Simulation summary

Mn2CoRhP2 in P21/m by PBE → density 7.53 g/cm³, energy above competing phases 33 meV/atom, cohesive energy 4.86 eV/atom, states at Fermi level 0.25 per eV per atom